CaMoB4 in P6/mmm; PBEsol; formation energy -0.41 eV per atom